Calculated properties

InGa4Bi, thin film exposing the (11-20) face, thickness ≈ 7 Å
functional: r2SCAN meta-GGA
WF: 4.09 eV

MoCuAl2 in P4/mmm, tetragonal
functional: PBEsol+DMFT
largest long-lived d-shell local moment in the paramagnetic state: 0.351 μB
max. instantaneous d moment: 1.718 μB